First-principles data

orthorhombic B5N4As (Imm2), Zn dopant on a B site (next to 3 N), site fraction 1/25 by DFT-r2SCAN (remark: doubtful: the cell isn't fully relaxed) -> density of states within about 0.4 eV of the Fermi energy 0.034 states/eV per atom
VNbO4 (P2/c), F substituting for O (next to 2 Nb and 1 V), 1 in 16 by DFT-HSE06 -> theoretical maximum gap around the Fermi energy 1.247 eV, theoretical HOMO-LUMO gap 1.247 eV, total magnetic moment per cell 9 Bohr magnetons, maximum spin magnetic moment on a single atom 2.146 Bohr magnetons
PrCuSb2 (P4/nmm), (100) face, 4.3 Å film by rVV10+U -> work function 3.88 eV
triiron aluminide (Fm-3m), Nb_Fe (next to 4 Al and 4 Fe), 1 in 24 by TM -> density of states within about 0.4 eV of the Fermi energy 0.936 states/eV per atom, DOS spin polarization near EF -31.24 %, total magnetic moment per cell 44.97 Bohr magnetons, maximum spin magnetic moment on a single atom 2.325 Bohr magnetons
GaAlNP (Cm), Vac_P^{0} (site 3 of 3), 36-atom cell, from the pure elements by DFT-r2SCAN -> ΔEf 2.99 eV
Y3Al (Pm-3m) by DFT-r2SCAN -> ΔEf -0.21 eV/atom
ordered Hf0.8Zr0.2S0.2Se1.8 (P3m1), Zr_Hf^{0} (site 4 of 4), 45-atom cell by HSE06+D3(BJ) -> theoretical maximum gap around the Fermi energy 1.056 eV, theoretical HOMO-LUMO gap 1.056 eV
SrIr6SiAs3 (P-6m2), Ir_As^{0}, 33-atom cell, from the pure elements by r2SCAN+SOC (remark: doubtful: it includes the strain energy of another functional's geometry) -> ΔEf 2.02 eV